At the DFT (PBEsol) level, Sn3Pb3Si4Ge2 in Cm shows a mean atomic volume of 28.6 A^3/atom.

According to DFT-LDA, CuGeBi in F-43m has a mean atomic volume of 20.8 A^3/atom.

At the SevenNet-0 (machine-learned potential) level, MgCd2BeS4 in Pm shows a mean atomic volume of 22.2 A^3/atom.

At the SevenNet-0 (machine-learned potential) level, Sr3CoO6 in C2/m shows a mean atomic volume of 14.3 A^3/atom.